Calculated properties

Crystal; System; Theory; Remark; Result
NF3 adsorbed on α-quartz SiO2(0001) with 9.7 geminal silanols per nm²; coverage 0.70 per nm², intact; ωB97M-V//r2SCAN+rVV10; the same calculation in r2SCAN+rVV10 missed its lab check; E_ads (negative for stable adsorption) -0.20 eV
gaseous SbCl(NMe2); name: chloro(dimethylamido)antimony; ωB97M-V//ωB97X-D3(BJ); not checked against measurements; adiabatic ionization energy (AIE) 6.86 eV
aqueous In(OH)2(H2O)-PH2 + H2SO4 reaction (In–P cleavage, InP cluster model); 3 extra explicit H2O, [preassociated etchant] = 1 M, via initial coordination of the entering group to the metal; ωB97M-V/SMD//B3LYP-D4; "this method missed its lab check; includes the metal's uptake of water; the metal may hold too few waters"; "ΔE_elec of the reactant complex vs. separated reactants -167.3 kJ mol⁻¹; ΔE_elec of TS1 (In-O formation) vs. separated reactants -149.8 kJ mol⁻¹; electronic energy of intermediate I1 (bond retained, non-aqua ligand newly attached to the metal) measured from the separated-reactant limit -174.3 kJ mol⁻¹; ΔE(TS2, 2 H transfers) relative to separated reactants -67.6 kJ mol⁻¹; ΔE_el of INT2 vs. separated reactants (scissile bond intact, new non-aqua ligand on the metal) -145.1 kJ mol⁻¹; TS3 electronic energy (In-P bond breaks, vs. free reactants) -110.8 kJ mol⁻¹"
(10-10)-oriented GaN with one Ga–OH bond per surface Ga and one N–H bond per surface N; etch step *NH + HBr(g) → Br (held as an anion, near the surface but with no covalent bond to it) + *NH-H (HBr splitting its H-Br bond), lateral cell size: 0.99 nm²; HSE06-D3(BJ)//r2SCAN+rVV10; -; "calculated gap between the highest occupied and lowest unoccupied levels of the thin slab before reaction, including surface states 3.84 eV; highest occupied level of the slab relative to the vacuum level before reaction -7.14 eV; LUMO level of the slab before the etch step (E_vac = 0) -3.30 eV"
splitting of the free NO⁺ molecular ion into a singly charged nitrogen cation and a neutral oxygen atom; -; ωB97M-V//ωB97X-D3(BJ); not checked against measurements; dissociation energy at 0 K 11.74 eV
subsurface O interstitial at the Al-terminated Al3Ti(110) surface; 1.4 O atoms/nm², lowest-energy site 2.15–5 Å below the surface; rev-vdW-DF2; -; "maximal displacement magnitude among host atoms 0.19 Å; deformation energy E_def of the host lattice 0.40 eV"
clean ruthenium (0001) surface; "MoCl5 adsorbed on a full inhibitor layer of acetic acid (bound by AcOH → C2H3O2* + ½ H2; 7.6 per nm²), less one molecule per cell,, at a gas pressure of 10 Pa, in a 1.57 nm² simulation cell"; transition-state theory on optB88-vdW//r2SCAN+rVV10; "not checked against measurements; the adsorbed precursor is ionized, so this holds only at about one per cell; with estimated vibrations"; base-10 logarithm of the equilibrium fractional coverage of the intact adsorbate at 400 °C, without reactions -1.0
borosilicate glass (Si30B8O72 model, Si:B = 15:4); reaction B-O + HF → B-F + H-O of one molecule with one B-O bond, at one 1.37 Å bond picked for a low transition state, with the attacked B bonded to 3 O, and the leaving O to 1 B and 1 Si at an angle of 125° to the bond, in the product; r2SCAN+rVV10; "the glass is a bond-switching model; the attacked bond doesn't fully break"; "distance between the attacked B and the leaving O 1.70 Å; interatomic distance from the attacked B center to the F of the reacting molecule 1.38 Å; distance d(F–H) between the molecule's F and the H being transferred 2.17 Å; distance between the leaving-group oxygen and the transferring hydrogen 0.97 Å"
gaseous Rh(C2H4)(CO)⁺; singlet, cation of: carbonyl(ethylene)rhodium; r2SCAN-D4//ωB97X-D3(BJ); a ground state's spin is unsure; ΔE_elec(triplet − singlet) 0.44 eV
adsorbed P2 on Rh(211); -; rev-vdW-DF2; "this method missed its lab check; a pose with a barely broken bond is lower; some starts fell apart, so it may be short-lived"; reaction energy of formation from gaseous PH3 and gaseous H2 -4.38 eV
wurtzite-type AlN with lanthanum substituted on 8.33% of the cation sites; (0001) epitaxial film, -1% biaxial strain, alloy modeled by one Al44La4N48 SQS; r2SCAN+rVV10; not checked against measurements; "clamped static relative permittivity perpendicular to the c axis 9.29; c-axis static dielectric constant, strain-clamped 11.15"
In-Zn-O in the amorphous phase (In:Zn at. ratio 1:5); "O atom (bonded to 1 In and 3 Zn; 3.28 Å from the defect) at an O vacancy holding one H (charge -1; as H on metal; the missing O was bonded to 4 Zn; nearest metals Zn at 1.8 Å, Zn at 1.9 Å, Zn at 2.2 Å, Zn at 2.8 Å and Zn at 3.4 Å)"; HSE06 on r2SCAN geometries; "such values missed their lab check; a learned potential made the glass; it may ionize in a larger cell; metals trap two of the electrons, and in HSE06 such forms are almost never as stable as charge +1"; nuclear quadrupole coupling constant C_Q of ¹⁷O 5.91 MHz
wurtzite-type AlN with magnesium substituted on 12.5% and molybdenum on 4.17% of the cation sites; zero stress, one Al40Mg6Mo2N48 special quasirandom structure (SQS); HSE06; -; "clamped static relative permittivity perpendicular to the c axis 8.72; c-axis static dielectric constant, strain-clamped 11.17"
In-Zn-O in the amorphous phase (In:Zn at. ratio 2:1); "O atom (bonded to 4 In; 3.52 Å from the defect) at interstitial H (charge -1; as H on metal; nearest metals In at 1.9 Å, In at 2.1 Å, In at 3.6 Å, In at 3.7 Å and In at 3.8 Å)"; r2SCAN; "such values missed their lab check; a learned potential made the glass; usually not the lowest form at this charge"; "nuclear quadrupole coupling constant C_Q of ¹⁷O 1.16 MHz; electric-field-gradient (EFG) asymmetry η 0.89"
Si(100)-(2×1), with one H on each dimer atom; "Cl atom (in BCl2; bonded to B; one of 2 alike) of the adsorbed product of the step Si-H* + BCl3 → Si-BCl2* + HCl, coverage 0.85 per nm²"; r2SCAN ΔSCF on r2SCAN+rVV10 geometries; "not checked against measurements; the product may have lower forms"; "Cl 2p3/2 binding energy minus that of Cl bonded to B in gaseous BCl3 -2.17 eV; initial-state term of ΔE_B(Cl 2p3/2) relative to Cl attached to B in BCl3 gas -0.22 eV; Cl 2p3/2 final-state shift (screening part only) vs. B-bonded Cl in BCl3(g) -1.95 eV"
α-AlF3(01-12) with one extra AlF3 formula unit; reaction AlH* + F* + SiH4(g) → AlH2* + SiH3F(g) at the added Al atom (originally bonded to 5 F), in-plane supercell area: 1.92 nm2; HSE06-D3(BJ)//r2SCAN+rVV10; "not checked against measurements; a state may be metastable"; ΔE of ligand uptake 1.07 eV
ZrO2(-111) (monoclinic, clean surface); "Cl atom (bonded to Hf, and to Zr of the surface; one of 2 alike) of intact adsorbed HfCl4, surface coverage 0.75 nm⁻²"; r2SCAN+rVV10; partly dissociated, with a bond stretched by over 18%; "length of the Cl–Hf bond 2.53 Å; Cl–Zr bond length to the surface 2.80 Å; height h above the top non-H atom of the adsorbate-free slab 1.7 Å"
gas-phase reaction Al(C2H5)2F → Al(C2H5)(CH2)F + CH3; -; PBE0-D3(BJ); not checked against measurements; "molar enthalpy of reaction at 298 K 338.7 kJ mol⁻¹; reaction entropy change, ΔS_r, at 298 K and 1 bar 162 J/(mol K)"
clean copper (111) surface; reaction HfI4 → HfI3* + I*, at a gas pressure of 10 Pa, in a 0.88 nm² simulation cell; transition-state theory on rev-vdW-DF2//r2SCAN+rVV10; "this method missed its lab check on sticking probabilities; the product can fall back, so it assumes a further step that takes 1 s"; "log10(r_net / s⁻¹) per site at 150 °C, competing reactions neglected 0.0; log10(r_net / s⁻¹) per site at 250 °C, competing reactions neglected 0.1; log10(r_net / s⁻¹) per site at 350 °C, competing reactions neglected 0.1; log10(r_net / s⁻¹) per site at 450 °C, competing reactions neglected 0.0"
Si4O5N2 on Si(001); Si dangling bond (backed by three Si, a centre of the Pb family) with added OH near the interface, 0.9 Å into the Si from interface 1; HSE06; "one site in one model; the site was built around H, so may be tight; a lower structure may be missing; not checked against measurements"; "passivation reaction energy (negative if exothermic) exchanging atoms with O2 molecules and H2 molecules (Fermi level at mid-gap of Si) -3.40 eV; H2O passivation energy E_pass with 1/2 H2 evolved (E_F = E_v + E_g/2 of Si, exothermic if negative) -0.78 eV"
neutral S atom interacting with a neutral Y atom in vacuum; lowest electronic state identified; scalar-relativistic r2SCAN; -; "HOMO energy at 1.1 Å -3.15 eV; HOMO energy at 1.2 Å -2.54 eV; HOMO energy at 1.3 Å -3.00 eV; HOMO energy at 1.4 Å -3.46 eV; HOMO energy at 1.5 Å -3.44 eV; HOMO energy at 1.6 Å -3.53 eV"
β-Si3N4(0001) (6.0 NH2/nm², 6.0 NH/nm²); "C atom (in C12H30HfN3; bonded to 3 H and C; one of 6 alike) of the adsorbed product of the step N-H* + Hf(NEt2)4 → N-Hf(NEt2)3* + HNEt2, surface coverage 0.67 nm⁻²"; r2SCAN ΔSCF on r2SCAN+rVV10 geometries; "not checked against measurements; the product may have lower forms"; "core-level C 1s binding-energy shift (relative to C bonded to 3 H and C in gaseous Hf(NEt2)4) -1.12 eV; initial-state part of the C 1s shift (relative to C bonded to 3 H and C in gaseous Hf(NEt2)4) -0.48 eV; final-state (screening) part of the C 1s shift (relative to C bonded to 3 H and C in gaseous Hf(NEt2)4) -0.64 eV"
free-standing brookite TiO2(100) slab with 6 cation layers; Miller indices referred to a 9.2 × 5.4 × 5.1 Å cell, 1 H2O adsorbed per 28 Å² surface cell on each side; HSE06 on r2SCAN+rVV10 geometries; "not checked against measurements; sensitive to the arrangement of H; the k-mesh can miss a band edge"; "E_vac − E_VBM averaged over both surfaces 8.25 eV; electron affinity referenced to the mean vacuum level of the two surfaces 4.39 eV; calculated E_gap (counting any surface states) 3.86 eV"
O vacancy in amorphous In–Ga–Zn–O with a cation ratio In:Ga:Zn of 1:3:6; simulation cell of 154 atoms, sample ID 2, Fermi level at the conduction band bottom, energies vs. ½O2; HSE06 (relaxed in HSE06); "a learned potential made the glass; not checked against measurements; corrected for the glass's own relaxation"; ΔE_f of the most stable configuration among the sites, q = +2 2.31 eV